Formula, Space group, Case, Theory, Result
wurtzite AlN, P6_3mc, "Y substituting for Al neighboring C substituting for N, charge 0, spin 1/2, about C3v symmetry, nucleus: Al with 4 N at 1.89 to 1.95 Å, 7.15 Å from the atom with the most spin", DD-PBE0 on HSE06 geometries, e²qQ/h of ²⁷Al 3.77 MHz; net unpaired spin inside the atomic Voronoi polyhedron 0.001 electrons
alpha-Al2O3, R-3c, "Mg substituting for Al neighboring C substituting for Al, charge +1, spin 1/2, about C1 symmetry, nucleus: Al with 6 O at 1.86 to 1.96 Å, 1.91 Å from the atom with the most spin", hybrid DFT (HSE06), e²qQ/h of ²⁷Al 1.88 MHz; quadrupole asymmetry parameter 0.72; net unpaired spin inside the atomic Voronoi polyhedron -0.006 electrons; l = 0 projected spin population in the atom's PAW sphere -0.002 electrons; p contribution to the site's PAW-sphere spin magnetisation -0.004 electrons; d-projected spin magnetization within the atom's PAW sphere -0.002 electrons